Computed values

r²SCAN run on strontium calcium hafnium oxide (Sr3CaHf4O12) (space group Pm, #6) finished: max. longitudinal piezo coefficient e = 0.27 C m⁻², maximum d33 over all directions = 1.5 pC/N, highest shear-mode piezoelectric charge coefficient = 2.6 pC/N, magnitude of the piezoelectric charge constant under hydrostatic pressure = 0.1 pC/N, maximum longitudinal g coefficient = 6.4 mV m/N, max. coupling kt² = 0.1 %